La3RhAl (C2/m) | r²SCAN (remark: metallic, and in good metals electrons carry most of the heat) | B/G ratio: 2.72 | longitudinal sound velocity vL: 3.18 km/s | shear wave velocity: 1.58 km/s | mean sound velocity vm: 1.77 km/s | Debye temperature: 172 K | κL,min: 0.37 W/mK
ScMgPd2 (Fm-3m) | r²SCAN (remark: metallic, and in good metals electrons carry most of the heat) | B/G ratio: 3.29 | longitudinal sound velocity vL: 4.76 km/s | shear wave velocity: 2.21 km/s | mean sound velocity vm: 2.49 km/s | Debye temperature: 289 K | κL,min: 0.78 W/mK
AgAs3O8 (C2/m, no. 12) | r²SCAN | B/G ratio: 1.75 | longitudinal sound velocity vL: 4.12 km/s | shear wave velocity: 2.35 km/s | mean sound velocity vm: 2.61 km/s | Debye temperature: 329 K | κL,min: 0.88 W/mK
O14P4Rh2Sr (P-1, no. 2) | r²SCAN | B/G ratio: 1.88 | longitudinal sound velocity vL: 6.05 km/s | shear wave velocity: 3.37 km/s | mean sound velocity vm: 3.75 km/s | Debye temperature: 488 K | κL,min: 1.4 W/mK
Ba2Pt6GeAs (R-3m) | r²SCAN (remark: metallic, and in good metals electrons carry most of the heat) | B/G ratio: 3.90 | longitudinal sound velocity vL: 3.61 km/s | shear wave velocity: 1.58 km/s | mean sound velocity vm: 1.78 km/s | Debye temperature: 190 K | κL,min: 0.48 W/mK
AsBa2PSn (P2_1/m, no. 11) | r²SCAN+rVV10 | B/G ratio: 2.92 | longitudinal sound velocity vL: 3.17 km/s | shear wave velocity: 1.54 km/s | mean sound velocity vm: 1.73 km/s | Debye temperature: 161 K | κL,min: 0.34 W/mK
Sr6PdAu5 (Cmmm) | r²SCAN (remark: metallic, and in good metals electrons carry most of the heat) | B/G ratio: 2.27 | longitudinal sound velocity vL: 2.92 km/s | shear wave velocity: 1.54 km/s | mean sound velocity vm: 1.72 km/s | Debye temperature: 170 K | κL,min: 0.37 W/mK
VCl4 (vanadium chloride) (P-1, no. 2) | r²SCAN+U+rVV10 | B/G ratio: 1.60 | longitudinal sound velocity vL: 2.63 km/s | shear wave velocity: 1.53 km/s | mean sound velocity vm: 1.70 km/s | Debye temperature: 167 K | κL,min: 0.34 W/mK
ScTiCo2Sb2 (scandium titanium cobalt antimonide) (Pmn2_1, no. 31) | r²SCAN (remark: metallic, and in good metals electrons carry most of the heat) | B/G ratio: 2.06 | longitudinal sound velocity vL: 5.47 km/s | shear wave velocity: 2.97 km/s | mean sound velocity vm: 3.31 km/s | Debye temperature: 378 K | κL,min: 0.94 W/mK
BrNdO (P4/nmm, no. 129) | r²SCAN | B/G ratio: 1.30 | longitudinal sound velocity vL: 3.19 km/s | shear wave velocity: 1.96 km/s | mean sound velocity vm: 2.17 km/s | Debye temperature: 230 K | κL,min: 0.50 W/mK
Sn2BiSb (tin bismuth antimonide) (R-3m, no. 166) | r²SCAN+rVV10 (remark: metallic, and in good metals electrons carry most of the heat) | B/G ratio: 2.09 | longitudinal sound velocity vL: 3.45 km/s | shear wave velocity: 1.86 km/s | mean sound velocity vm: 2.08 km/s | Debye temperature: 200 K | κL,min: 0.42 W/mK
TiS (titanium sulfide) (I4_1md, no. 109) | r²SCAN | B/G ratio: 1.37 | longitudinal sound velocity vL: 8.13 km/s | shear wave velocity: 4.94 km/s | mean sound velocity vm: 5.46 km/s | Debye temperature: 662 K | κL,min: 1.7 W/mK
AgCuGeHgS4 (I-4, no. 82) | r²SCAN | B/G ratio: 3.18 | longitudinal sound velocity vL: 4.19 km/s | shear wave velocity: 1.97 km/s | mean sound velocity vm: 2.22 km/s | Debye temperature: 238 K | κL,min: 0.59 W/mK
Ba6Sc2W3O18 (barium scandium tungsten oxide) (R-3m, no. 166) | r²SCAN | B/G ratio: 1.83 | longitudinal sound velocity vL: 5.52 km/s | shear wave velocity: 3.11 km/s | mean sound velocity vm: 3.46 km/s | Debye temperature: 426 K | κL,min: 1.1 W/mK
Ba4O12Ta2TiZn (P4/mmm, no. 123) | r²SCAN | B/G ratio: 1.78 | longitudinal sound velocity vL: 6.15 km/s | shear wave velocity: 3.49 km/s | mean sound velocity vm: 3.88 km/s | Debye temperature: 485 K | κL,min: 1.3 W/mK
intermetallic MgZrPdAu (F-43m, no. 216) | r²SCAN (remark: metallic, and in good metals electrons carry most of the heat) | B/G ratio: 4.14 | longitudinal sound velocity vL: 4.22 km/s | shear wave velocity: 1.80 km/s | mean sound velocity vm: 2.04 km/s | Debye temperature: 231 K | κL,min: 0.63 W/mK
intermetallic VW4Ir5 (P4/mmm, no. 123) | r²SCAN (remark: metallic, and in good metals electrons carry most of the heat) | B/G ratio: 1.77 | longitudinal sound velocity vL: 5.51 km/s | shear wave velocity: 3.13 km/s | mean sound velocity vm: 3.48 km/s | Debye temperature: 424 K | κL,min: 1.1 W/mK
CGe2Sc4 (I4/mmm, no. 139) | r²SCAN (remark: metallic, and in good metals electrons carry most of the heat) | B/G ratio: 1.42 | longitudinal sound velocity vL: 6.69 km/s | shear wave velocity: 4.03 km/s | mean sound velocity vm: 4.46 km/s | Debye temperature: 497 K | κL,min: 1.2 W/mK
Ni5GeS2 (I4/mmm) | r²SCAN+rVV10 (remark: metallic, and in good metals electrons carry most of the heat) | B/G ratio: 1.50 | longitudinal sound velocity vL: 4.35 km/s | shear wave velocity: 2.59 km/s | mean sound velocity vm: 2.87 km/s | Debye temperature: 359 K | κL,min: 0.94 W/mK
Ca3Cr2LaO12Ti2 (P1, no. 1) | r²SCAN+U | B/G ratio: 1.78 | longitudinal sound velocity vL: 8.29 km/s | shear wave velocity: 4.70 km/s | mean sound velocity vm: 5.22 km/s | Debye temperature: 695 K | κL,min: 2.0 W/mK
plumboselite (Pb3O2(SeO3)) (Cmc21) | r²SCAN+rVV10 | B/G ratio: 1.90 | longitudinal sound velocity vL: 2.88 km/s | shear wave velocity: 1.60 km/s | mean sound velocity vm: 1.79 km/s | Debye temperature: 204 K | κL,min: 0.50 W/mK
antifluorite Cl6K2Pt | r²SCAN+rVV10 | B/G ratio: 1.89 | longitudinal sound velocity vL: 3.21 km/s | shear wave velocity: 1.79 km/s | mean sound velocity vm: 1.99 km/s | Debye temperature: 203 K | κL,min: 0.44 W/mK
Ba3CaO9Sb2 (P-3m1, no. 164) | r²SCAN | B/G ratio: 1.56 | longitudinal sound velocity vL: 6.09 km/s | shear wave velocity: 3.58 km/s | mean sound velocity vm: 3.97 km/s | Debye temperature: 484 K | κL,min: 1.2 W/mK
intermetallic SrZn2AlSn (I4mm, no. 107) | r²SCAN (remark: metallic, and in good metals electrons carry most of the heat) | B/G ratio: 1.86 | longitudinal sound velocity vL: 4.19 km/s | shear wave velocity: 2.34 km/s | mean sound velocity vm: 2.61 km/s | Debye temperature: 275 K | κL,min: 0.62 W/mK